Relaxed structures from a DFT study of these cases:
- tricarbonyl(trimethylenemethane)ruthenium adsorbed on a full inhibitor layer of 1,3-dimethylimidazol-2-ylidene (bound by IMe → C5H7N2* + ½ H2; 3.4 per nm²) on bare TiN(100)
- the reaction Ru(tmm)(CO)3 → Ru(tmm)(CO)2* + CO* (Ru(tmm)(CO)3 = tricarbonyl(trimethylenemethane)ruthenium) at a full inhibitor layer of 1,3-dimethylimidazol-2-ylidene (bound by IMe → C5H7N2* + ½ H2; 3.4 per nm²) on bare TiN(100)
- the reaction [C5H7N2]* + Ru(tmm)(CO)3 → [C5H7N2]Ru(tmm)(CO)2* + CO (Ru(tmm)(CO)3 = tricarbonyl(trimethylenemethane)ruthenium) at a full inhibitor layer of 1,3-dimethylimidazol-2-ylidene (bound by IMe → C5H7N2* + ½ H2; 3.4 per nm²) on bare TiN(100)
- tricarbonyl(trimethylenemethane)ruthenium adsorbed on a full inhibitor layer of 1,3-dimethylimidazol-2-ylidene (bound by IMe → C5H7N2* + ½ H2; 3.4 per nm²), less one molecule per cell, on bare TiN(100)
- the reaction Ru(tmm)(CO)3 → Ru(tmm)(CO)2* + CO* (Ru(tmm)(CO)3 = tricarbonyl(trimethylenemethane)ruthenium) at a full inhibitor layer of 1,3-dimethylimidazol-2-ylidene (bound by IMe → C5H7N2* + ½ H2; 3.4 per nm²), less one molecule per cell, on bare TiN(100)
- the reaction [C5H7N2]* + Ru(tmm)(CO)3 → [C5H7N2]Ru(tmm)(CO)2* + CO (Ru(tmm)(CO)3 = tricarbonyl(trimethylenemethane)ruthenium) at a full inhibitor layer of 1,3-dimethylimidazol-2-ylidene (bound by IMe → C5H7N2* + ½ H2; 3.4 per nm²), less one molecule per cell, on bare TiN(100)

They can include metastable forms and reference structures, such as a clean host or a free molecule. Learned potentials proposed many of the starting structures, and made any amorphous part.

A slab (C37H48N92O3RuTi80), relaxed in r2SCAN+rVV10 with the first 80 atoms held:
261
Lattice="13.3585 0 0 0 13.3585 0 0 0 27.5" pbc="T T F"
N 0 0 6
N 6.679 0 6
Ti 4.676 0.668 6
Ti 11.355 0.668 6
N 2.672 1.336 6
N 9.351 1.336 6
Ti 0.668 2.004 6
Ti 7.347 2.004 6
N 5.343 2.672 6
N 12.023 2.672 6
Ti 3.34 3.34 6
Ti 10.019 3.34 6
N 1.336 4.008 6
N 8.015 4.008 6
Ti 6.011 4.676 6
Ti 12.691 4.676 6
N 4.008 5.343 6
N 10.687 5.343 6
Ti 2.004 6.011 6
Ti 8.683 6.011 6
N 0 6.679 6
N 6.679 6.679 6
Ti 4.676 7.347 6
Ti 11.355 7.347 6
N 2.672 8.015 6
N 9.351 8.015 6
Ti 0.668 8.683 6
Ti 7.347 8.683 6
N 5.343 9.351 6
N 12.023 9.351 6
Ti 3.34 10.019 6
Ti 10.019 10.019 6
N 1.336 10.687 6
N 8.015 10.687 6
Ti 6.011 11.355 6
Ti 12.691 11.355 6
N 4.008 12.023 6
N 10.687 12.023 6
Ti 2.004 12.691 6
Ti 8.683 12.691 6
Ti 0 0 8.112
Ti 6.679 0 8.112
N 4.676 0.668 8.112
N 11.355 0.668 8.112
Ti 2.672 1.336 8.112
Ti 9.351 1.336 8.112
N 0.668 2.004 8.112
N 7.347 2.004 8.112
Ti 5.343 2.672 8.112
Ti 12.023 2.672 8.112
N 3.34 3.34 8.112
N 10.019 3.34 8.112
Ti 1.336 4.008 8.112
Ti 8.015 4.008 8.112
N 6.011 4.676 8.112
N 12.691 4.676 8.112
Ti 4.008 5.343 8.112
Ti 10.687 5.343 8.112
N 2.004 6.011 8.112
N 8.683 6.011 8.112
Ti 0 6.679 8.112
Ti 6.679 6.679 8.112
N 4.676 7.347 8.112
N 11.355 7.347 8.112
Ti 2.672 8.015 8.112
Ti 9.351 8.015 8.112
N 0.668 8.683 8.112
N 7.347 8.683 8.112
Ti 5.343 9.351 8.112
Ti 12.023 9.351 8.112
N 3.34 10.019 8.112
N 10.019 10.019 8.112
Ti 1.336 10.687 8.112
Ti 8.015 10.687 8.112
N 6.011 11.355 8.112
N 12.691 11.355 8.112
Ti 4.008 12.023 8.112
Ti 10.687 12.023 8.112
N 2.004 12.691 8.112
N 8.683 12.691 8.112
Ti 4.698 0.649 10.235
Ti 11.379 0.653 10.247
N 2.669 1.331 10.245
N 9.349 1.336 10.235
Ti 7.308 1.996 10.23
N 5.332 2.669 10.246
N 12.021 2.663 10.235
Ti 10.048 3.336 10.226
Ti 3.35 3.355 10.242
N 1.339 3.997 10.245
N 8.01 4.004 10.236
Ti 12.708 4.645 10.214
Ti 5.98 4.678 10.248
N 4.006 5.345 10.246
N 10.682 5.346 10.236
Ti 2.02 5.972 10.232
Ti 8.644 6.024 10.229
N 0.009 6.682 10.231
N 6.675 6.682 10.239
Ti 4.702 7.333 10.248
Ti 11.353 7.344 10.215
N 2.681 8.013 10.24
N 9.346 8.025 10.235
Ti 0.683 8.722 10.223
Ti 7.328 8.7 10.245
N 5.345 9.349 10.245
N 12.022 9.359 10.23
Ti 3.367 10.043 10.234
Ti 10.012 10.052 10.232
N 1.344 10.688 10.241
N 8.013 10.689 10.236
Ti 12.699 11.378 10.244
N 4.008 12.026 10.241
N 10.69 12.03 10.237
Ti 8.673 12.679 10.237
N 6.685 13.354 10.248
N 0.007 0.005 10.258
Ti 0.64 2.014 10.256
Ti 6.017 11.36 10.251
Ti 1.987 12.661 10.251
Ti 2.67 1.331 12.22
Ti 9.349 1.344 12.214
Ti 8.018 4.016 12.217
Ti 10.682 5.359 12.219
Ti 13.357 6.683 12.204
Ti 2.667 8.008 12.215
Ti 9.364 8.016 12.219
Ti 12.03 9.345 12.212
N 4.671 0.661 12.348
N 3.314 3.319 12.333
N 12.675 4.707 12.303
N 4.655 7.341 12.341
N 7.367 8.69 12.342
N 3.353 9.997 12.323
N 12.695 11.336 12.349
N 6.01 11.352 12.342
N 8.703 12.712 12.315
Ti 6.681 0 12.423
Ti 13.344 0.003 12.418
N 11.337 0.682 12.352
N 0.675 2 12.37
N 7.357 2.018 12.371
Ti 5.347 2.673 12.417
Ti 12.01 2.69 12.372
N 10.001 3.356 12.367
Ti 1.306 4.005 12.424
N 6.024 4.665 12.352
Ti 3.998 5.322 12.391
N 1.99 6.023 12.36
N 8.696 6.013 12.382
Ti 6.683 6.684 12.375
N 11.361 7.351 12.389
N 0.67 8.668 12.368
Ti 5.352 9.33 12.424
N 10.035 10.005 12.355
Ti 1.348 10.684 12.382
Ti 8.036 10.702 12.364
Ti 4.009 12.007 12.411
Ti 10.706 12.026 12.404
N 2.004 12.704 12.352
H 10.182 1.12 14.616
C 5.072 2.704 14.629
C 12.134 2.951 14.588
C 0.98 4.166 14.629
C 4.039 5.012 14.63
C 6.554 6.905 14.605
H 3.384 7.549 14.596
H 8.541 8.325 14.553
C 5.386 9.142 14.635
C 1.695 10.683 14.605
C 7.982 10.961 14.581
C 3.865 11.962 14.609
C 10.828 12.012 14.612
C 6.934 13.259 14.629
H 1.742 1.484 14.676
H 7.137 4.238 14.684
H 12.472 9.937 14.749
C 13.042 13.233 14.689
H 4.406 1.858 14.848
H 0.925 5.243 14.834
H 7.621 0.712 14.905
H 10.775 10.972 14.948
H 3.791 13.011 14.911
H 9.232 2.579 15.023
H 8.712 5.024 15.033
H 13.297 8.371 14.96
H 4.375 9.237 15.037
H 5.938 10.001 15.015
H 4.791 11.582 15.041
H 9.94 12.491 15.034
H 5.987 0.114 15.133
H 10.107 8.991 15.119
H 6.002 2.49 15.17
N 13.141 3.58 15.242
H 1.837 3.792 15.196
N 2.771 11.22 15.237
N 7.469 12.033 15.237
N 4.469 3.886 15.258
H 1.85 6.98 15.323
N 5.992 7.957 15.255
N 11.983 12.614 15.277
C 10.016 1.899 15.362
C 7.699 4.843 15.399
C 9.05 8.854 15.362
C 13.116 9.351 15.408
C 2.929 7.077 15.466
N 11.263 2.601 15.578
N 3.547 5.784 15.642
N 6.999 6.094 15.607
N 0.993 10.075 15.604
N 8.39 10.123 15.576
C 1.648 1.074 15.681
O 10.974 6.226 15.73
N 0.423 0.313 15.752
H 2.505 0.448 15.925
H 9.708 1.416 16.289
H 7.744 4.302 16.344
H 3.122 7.702 16.337
H 8.955 8.246 16.261
H 1.599 1.909 16.38
H 12.619 9.226 16.368
C 12.9 3.618 16.601
C 4.229 3.956 16.617
C 6.086 7.799 16.623
C 2.738 10.942 16.59
C 7.549 11.857 16.603
C 12.074 12.657 16.655
C 11.714 2.998 16.816
C 11.187 6.501 16.823
C 6.722 6.622 16.849
C 1.617 10.217 16.825
C 8.13 10.652 16.822
C 3.644 5.153 16.862
C 13.211 13.325 16.956
H 4.507 3.153 17.278
H 0.241 4.072 17.284
H 5.689 8.534 17.302
H 3.515 11.283 17.252
H 11.31 12.226 17.28
H 7.178 12.6 17.289
H 10.589 9.53 17.644
H 11.174 2.782 17.721
H 1.213 9.798 17.731
H 8.354 10.129 17.736
H 3.31 5.616 17.774
H 6.97 6.106 17.762
H 0.298 0.237 17.898
O 1.229 7.037 18.387
H 8.82 7.927 18.42
C 0.081 7.036 18.47
C 11.178 9.23 18.503
Ru 11.55 6.998 18.645
H 12.054 9.835 18.706
C 9.465 7.69 19.257
C 11.43 5.248 19.386
C 10.54 8.564 19.594
O 11.371 4.213 19.88
H 9.027 7.079 20.037
C 11.428 8.08 20.607
H 12.313 8.658 20.84
H 11.023 7.481 21.413

A slab (C37H48N92O3RuTi80), relaxed in r2SCAN+rVV10 with the first 80 atoms held:
261
Lattice="13.3585 0 0 0 13.3585 0 0 0 27.5" pbc="T T F"
N 0 0 6
N 6.679 0 6
Ti 4.676 0.668 6
Ti 11.355 0.668 6
N 2.672 1.336 6
N 9.351 1.336 6
Ti 0.668 2.004 6
Ti 7.347 2.004 6
N 5.343 2.672 6
N 12.023 2.672 6
Ti 3.34 3.34 6
Ti 10.019 3.34 6
N 1.336 4.008 6
N 8.015 4.008 6
Ti 6.011 4.676 6
Ti 12.691 4.676 6
N 4.008 5.343 6
N 10.687 5.343 6
Ti 2.004 6.011 6
Ti 8.683 6.011 6
N 0 6.679 6
N 6.679 6.679 6
Ti 4.676 7.347 6
Ti 11.355 7.347 6
N 2.672 8.015 6
N 9.351 8.015 6
Ti 0.668 8.683 6
Ti 7.347 8.683 6
N 5.343 9.351 6
N 12.023 9.351 6
Ti 3.34 10.019 6
Ti 10.019 10.019 6
N 1.336 10.687 6
N 8.015 10.687 6
Ti 6.011 11.355 6
Ti 12.691 11.355 6
N 4.008 12.023 6
N 10.687 12.023 6
Ti 2.004 12.691 6
Ti 8.683 12.691 6
Ti 0 0 8.112
Ti 6.679 0 8.112
N 4.676 0.668 8.112
N 11.355 0.668 8.112
Ti 2.672 1.336 8.112
Ti 9.351 1.336 8.112
N 0.668 2.004 8.112
N 7.347 2.004 8.112
Ti 5.343 2.672 8.112
Ti 12.023 2.672 8.112
N 3.34 3.34 8.112
N 10.019 3.34 8.112
Ti 1.336 4.008 8.112
Ti 8.015 4.008 8.112
N 6.011 4.676 8.112
N 12.691 4.676 8.112
Ti 4.008 5.343 8.112
Ti 10.687 5.343 8.112
N 2.004 6.011 8.112
N 8.683 6.011 8.112
Ti 0 6.679 8.112
Ti 6.679 6.679 8.112
N 4.676 7.347 8.112
N 11.355 7.347 8.112
Ti 2.672 8.015 8.112
Ti 9.351 8.015 8.112
N 0.668 8.683 8.112
N 7.347 8.683 8.112
Ti 5.343 9.351 8.112
Ti 12.023 9.351 8.112
N 3.34 10.019 8.112
N 10.019 10.019 8.112
Ti 1.336 10.687 8.112
Ti 8.015 10.687 8.112
N 6.011 11.355 8.112
N 12.691 11.355 8.112
Ti 4.008 12.023 8.112
Ti 10.687 12.023 8.112
N 2.004 12.691 8.112
N 8.683 12.691 8.112
Ti 4.697 0.649 10.235
Ti 11.379 0.652 10.247
N 2.669 1.331 10.246
N 9.348 1.336 10.235
Ti 7.308 1.996 10.23
N 5.332 2.668 10.245
N 12.021 2.663 10.235
Ti 10.048 3.336 10.227
Ti 3.35 3.355 10.242
N 1.339 3.997 10.245
N 8.01 4.004 10.236
Ti 12.707 4.645 10.214
Ti 5.98 4.678 10.248
N 4.006 5.345 10.246
N 10.682 5.346 10.236
Ti 2.02 5.972 10.232
Ti 8.644 6.024 10.229
N 0.009 6.682 10.231
N 6.675 6.682 10.239
Ti 4.702 7.333 10.248
Ti 11.353 7.344 10.215
N 2.681 8.012 10.24
N 9.346 8.025 10.235
Ti 0.683 8.721 10.224
Ti 7.328 8.7 10.245
N 5.345 9.349 10.246
N 12.022 9.358 10.23
Ti 3.367 10.042 10.235
Ti 10.012 10.052 10.231
N 1.344 10.688 10.242
N 8.013 10.689 10.236
Ti 12.7 11.378 10.245
N 4.008 12.026 10.241
N 10.689 12.03 10.237
Ti 8.673 12.679 10.237
N 6.685 13.354 10.248
N 0.007 0.005 10.257
Ti 0.641 2.014 10.256
Ti 6.017 11.36 10.251
Ti 1.987 12.661 10.251
Ti 2.67 1.33 12.221
Ti 9.349 1.344 12.214
Ti 8.018 4.016 12.217
Ti 10.682 5.359 12.219
Ti 13.356 6.684 12.204
Ti 2.667 8.008 12.215
Ti 9.365 8.016 12.219
Ti 12.03 9.344 12.212
N 4.67 0.661 12.348
N 3.314 3.319 12.333
N 12.675 4.706 12.302
N 4.655 7.341 12.341
N 7.367 8.69 12.342
N 3.353 9.997 12.323
N 12.695 11.335 12.348
N 6.01 11.352 12.342
N 8.703 12.712 12.315
Ti 6.681 0.001 12.422
Ti 13.343 0.002 12.417
N 11.336 0.681 12.351
N 0.675 2 12.37
N 7.357 2.018 12.37
Ti 5.346 2.673 12.417
Ti 12.01 2.69 12.372
N 10.001 3.356 12.367
Ti 1.306 4.005 12.423
N 6.024 4.665 12.352
Ti 3.998 5.322 12.391
N 1.99 6.023 12.36
N 8.696 6.013 12.382
Ti 6.684 6.683 12.375
N 11.361 7.35 12.389
N 0.67 8.668 12.369
Ti 5.352 9.329 12.424
N 10.035 10.005 12.355
Ti 1.349 10.683 12.382
Ti 8.035 10.702 12.364
Ti 4.009 12.007 12.411
Ti 10.706 12.025 12.405
N 2.004 12.704 12.353
H 10.184 1.115 14.617
C 5.069 2.703 14.628
C 12.134 2.951 14.587
C 0.977 4.172 14.628
C 4.039 5.013 14.63
C 6.555 6.903 14.605
H 3.386 7.55 14.597
H 8.54 8.33 14.553
C 5.39 9.14 14.637
C 1.696 10.684 14.606
C 7.982 10.964 14.581
C 3.869 11.958 14.609
C 10.83 12.01 14.613
C 6.933 13.261 14.628
H 1.716 1.523 14.671
H 7.126 4.232 14.684
H 12.484 9.931 14.727
C 13.043 13.234 14.685
H 4.402 1.858 14.845
H 0.915 5.25 14.827
H 7.619 0.716 14.904
H 10.78 10.97 14.949
H 3.802 13.005 14.916
H 9.234 2.576 15.019
H 8.705 5.013 15.024
H 13.293 8.364 14.991
H 4.379 9.236 15.04
H 5.943 9.999 15.015
H 4.794 11.572 15.038
H 9.943 12.488 15.038
H 5.986 0.115 15.132
H 10.105 8.992 15.121
H 5.998 2.488 15.17
N 13.14 3.582 15.241
H 1.834 3.806 15.201
N 2.773 11.218 15.238
N 7.47 12.037 15.236
N 4.466 3.885 15.258
H 1.851 6.982 15.322
N 5.996 7.955 15.256
N 11.987 12.613 15.277
C 10.017 1.897 15.36
C 7.694 4.836 15.395
C 9.048 8.857 15.363
C 13.114 9.357 15.41
C 2.929 7.078 15.466
N 11.263 2.599 15.576
N 3.547 5.784 15.642
N 7 6.09 15.605
N 0.993 10.077 15.605
N 8.39 10.127 15.577
N 0.424 0.319 15.745
C 1.647 1.084 15.666
O 10.932 6.213 15.718
H 2.51 0.454 15.874
H 9.708 1.415 16.288
H 7.742 4.296 16.341
H 3.123 7.702 16.338
H 8.951 8.249 16.261
H 1.612 1.899 16.389
H 12.601 9.261 16.365
C 12.9 3.617 16.601
C 4.226 3.955 16.617
C 6.092 7.795 16.624
C 2.74 10.94 16.59
C 7.551 11.863 16.603
C 12.081 12.659 16.654
C 11.715 2.994 16.815
C 11.144 6.492 16.81
C 6.725 6.617 16.848
C 1.617 10.217 16.826
C 8.132 10.658 16.822
C 3.643 5.153 16.862
C 13.217 13.331 16.951
H 4.502 3.151 17.278
H 0.241 4.07 17.283
H 5.699 8.532 17.304
H 3.518 11.28 17.252
H 11.319 12.228 17.282
H 7.181 12.606 17.288
H 10.578 9.532 17.643
H 11.176 2.774 17.72
H 1.212 9.8 17.732
H 8.356 10.136 17.737
H 3.308 5.616 17.774
H 6.975 6.101 17.759
H 0.304 0.247 17.891
C 0.043 7.012 18.447
O 1.19 7.014 18.357
H 8.792 7.941 18.416
C 11.164 9.222 18.499
Ru 11.511 6.986 18.632
H 12.047 9.815 18.704
C 9.438 7.693 19.249
C 11.375 5.237 19.372
C 10.521 8.558 19.589
O 11.304 4.205 19.87
H 8.995 7.084 20.028
C 11.405 8.063 20.599
H 12.296 8.63 20.834
H 10.995 7.464 21.403

A slab (C30H42N92Ti80), relaxed in r2SCAN+rVV10 with the first 80 atoms held:
244
Lattice="13.3585 0 0 0 13.3585 0 0 0 25" pbc="T T F"
N 0 0 6
N 6.679 0 6
Ti 4.676 0.668 6
Ti 11.355 0.668 6
N 2.672 1.336 6
N 9.351 1.336 6
Ti 0.668 2.004 6
Ti 7.347 2.004 6
N 5.343 2.672 6
N 12.023 2.672 6
Ti 3.34 3.34 6
Ti 10.019 3.34 6
N 1.336 4.008 6
N 8.015 4.008 6
Ti 6.011 4.676 6
Ti 12.691 4.676 6
N 4.008 5.343 6
N 10.687 5.343 6
Ti 2.004 6.011 6
Ti 8.683 6.011 6
N 0 6.679 6
N 6.679 6.679 6
Ti 4.676 7.347 6
Ti 11.355 7.347 6
N 2.672 8.015 6
N 9.351 8.015 6
Ti 0.668 8.683 6
Ti 7.347 8.683 6
N 5.343 9.351 6
N 12.023 9.351 6
Ti 3.34 10.019 6
Ti 10.019 10.019 6
N 1.336 10.687 6
N 8.015 10.687 6
Ti 6.011 11.355 6
Ti 12.691 11.355 6
N 4.008 12.023 6
N 10.687 12.023 6
Ti 2.004 12.691 6
Ti 8.683 12.691 6
Ti 0 0 8.112
Ti 6.679 0 8.112
N 4.676 0.668 8.112
N 11.355 0.668 8.112
Ti 2.672 1.336 8.112
Ti 9.351 1.336 8.112
N 0.668 2.004 8.112
N 7.347 2.004 8.112
Ti 5.343 2.672 8.112
Ti 12.023 2.672 8.112
N 3.34 3.34 8.112
N 10.019 3.34 8.112
Ti 1.336 4.008 8.112
Ti 8.015 4.008 8.112
N 6.011 4.676 8.112
N 12.691 4.676 8.112
Ti 4.008 5.343 8.112
Ti 10.687 5.343 8.112
N 2.004 6.011 8.112
N 8.683 6.011 8.112
Ti 0 6.679 8.112
Ti 6.679 6.679 8.112
N 4.676 7.347 8.112
N 11.355 7.347 8.112
Ti 2.672 8.015 8.112
Ti 9.351 8.015 8.112
N 0.668 8.683 8.112
N 7.347 8.683 8.112
Ti 5.343 9.351 8.112
Ti 12.023 9.351 8.112
N 3.34 10.019 8.112
N 10.019 10.019 8.112
Ti 1.336 10.687 8.112
Ti 8.015 10.687 8.112
N 6.011 11.355 8.112
N 12.691 11.355 8.112
Ti 4.008 12.023 8.112
Ti 10.687 12.023 8.112
N 2.004 12.691 8.112
N 8.683 12.691 8.112
Ti 4.699 0.649 10.237
Ti 11.38 0.653 10.247
N 2.67 1.331 10.245
N 9.348 1.335 10.235
Ti 7.307 1.995 10.231
N 5.332 2.668 10.247
N 12.021 2.663 10.235
Ti 10.048 3.334 10.225
Ti 3.351 3.355 10.242
N 1.34 3.998 10.243
N 8.01 4.003 10.235
Ti 12.707 4.645 10.212
Ti 5.98 4.677 10.248
N 4.006 5.345 10.244
N 10.682 5.345 10.236
Ti 2.02 5.974 10.231
Ti 8.643 6.023 10.228
N 0.009 6.682 10.232
N 6.675 6.682 10.239
Ti 4.702 7.333 10.248
Ti 11.354 7.344 10.213
N 2.681 8.013 10.239
N 9.346 8.025 10.235
Ti 0.683 8.721 10.224
Ti 7.328 8.7 10.244
N 5.345 9.349 10.245
N 12.022 9.358 10.229
Ti 3.366 10.043 10.236
Ti 10.012 10.052 10.231
N 1.343 10.688 10.243
N 8.013 10.689 10.236
Ti 12.699 11.377 10.245
N 4.008 12.026 10.242
N 10.69 12.03 10.237
Ti 8.672 12.678 10.238
N 0.007 0.005 10.257
Ti 0.641 2.013 10.255
Ti 6.016 11.36 10.252
Ti 1.988 12.661 10.251
N 6.685 13.354 10.25
Ti 2.671 1.331 12.219
Ti 9.349 1.345 12.213
Ti 8.017 4.016 12.215
Ti 10.682 5.355 12.213
Ti 13.357 6.683 12.204
Ti 2.666 8.01 12.214
Ti 9.362 8.014 12.219
Ti 12.029 9.342 12.21
N 3.315 3.319 12.333
N 12.675 4.706 12.301
N 4.655 7.342 12.341
N 7.368 8.69 12.343
N 3.351 9.998 12.327
N 12.694 11.336 12.35
N 6.011 11.352 12.343
N 8.703 12.711 12.314
Ti 13.346 0.005 12.415
N 4.671 0.661 12.352
N 11.337 0.682 12.351
N 0.677 2.001 12.368
N 7.358 2.017 12.373
Ti 5.347 2.673 12.419
Ti 12.014 2.687 12.371
N 10.002 3.355 12.367
Ti 1.306 4.005 12.417
N 6.024 4.665 12.352
Ti 3.999 5.322 12.385
N 1.991 6.024 12.357
N 8.695 6.012 12.384
Ti 6.682 6.685 12.375
N 11.36 7.348 12.397
N 0.668 8.668 12.374
Ti 5.351 9.331 12.42
N 10.036 10.004 12.355
Ti 1.346 10.685 12.384
Ti 8.037 10.698 12.362
Ti 4.007 12.006 12.412
Ti 10.708 12.028 12.402
N 2.005 12.705 12.352
Ti 6.684 13.355 12.428
H 10.193 1.164 14.627
C 5.072 2.713 14.636
C 12.136 2.968 14.591
C 0.982 4.185 14.618
C 4.041 5.021 14.625
C 6.552 6.916 14.608
H 3.423 7.572 14.587
H 8.553 8.264 14.635
C 5.397 9.16 14.632
C 1.677 10.7 14.618
C 8.007 10.947 14.582
C 3.856 11.965 14.612
C 10.825 12.043 14.609
C 6.946 13.24 14.64
H 1.766 1.474 14.663
H 7.152 4.269 14.672
H 12.492 9.98 14.693
C 13.044 13.256 14.687
H 0.958 5.264 14.817
H 7.623 0.701 14.918
H 4.411 1.866 14.861
H 3.774 13.014 14.912
H 9.207 2.599 15.03
H 10.139 9.014 14.983
H 4.391 9.263 15.045
H 5.958 10.019 14.995
H 10.767 11.011 14.967
H 4.783 11.592 15.049
H 9.935 12.533 15.015
H 5.998 0.082 15.147
H 8.724 5.036 15.07
H 13.198 8.4 15.128
H 6.004 2.506 15.177
N 13.125 3.638 15.231
H 1.829 3.79 15.187
N 2.764 11.222 15.244
N 7.502 12.019 15.244
N 4.465 3.897 15.26
H 1.868 7.011 15.269
N 6.004 7.978 15.254
N 11.976 12.653 15.275
C 10.01 1.941 15.371
C 7.699 4.861 15.41
C 2.943 7.099 15.442
C 9.124 8.856 15.354
C 13.061 9.436 15.448
N 11.241 2.671 15.577
N 3.55 5.802 15.63
N 7.004 6.113 15.614
N 0.967 10.113 15.626
N 8.45 10.119 15.571
N 0.418 0.348 15.749
C 1.645 1.105 15.68
H 2.495 0.488 15.969
H 9.715 1.453 16.3
H 1.58 1.967 16.344
H 7.714 4.306 16.349
H 3.123 7.722 16.319
H 9.156 8.306 16.293
H 12.503 9.465 16.384
C 12.846 3.762 16.579
C 4.222 3.976 16.619
C 6.117 7.835 16.622
C 2.736 10.947 16.597
C 7.626 11.855 16.609
C 12.055 12.717 16.652
C 11.657 3.15 16.8
C 1.603 10.244 16.842
C 8.227 10.657 16.819
C 3.641 5.178 16.854
C 6.749 6.658 16.854
C 13.193 0.024 16.953
H 0.166 4.26 17.25
H 4.492 3.175 17.285
H 5.739 8.585 17.296
H 3.522 11.28 17.253
H 11.284 12.296 17.276
H 7.27 12.6 17.3
H 11.089 2.994 17.702
H 8.496 10.14 17.724
H 3.314 5.651 17.764
H 7.015 6.157 17.769
H 1.193 9.843 17.754
H 0.275 0.304 17.895
